Formula, Symmetry, System, Theory, Quadrupole coupling eQVzz/h of ²⁷Al [MHz], Field-gradient asymmetry η, Net spin on the atom (in its Voronoi cell) [electrons], Net s spin on the atom (in its PAW sphere) [electrons], Net p spin on the atom (in its PAW sphere) [electrons], Net d spin on the atom (in its PAW sphere) [electrons]
alpha-Al2O3, R-3c, "Ca on Al's site next to a vacancy of O, charge 0, spin 1/2, about C1 symmetry, nucleus: Al with 5 O at 1.76 to 1.98 Å, 3.79 Å from the atom with the most spin", HSE06 hybrid DFT, 6.16, 0.28, 0.081, 0.003, 0.009, 0.006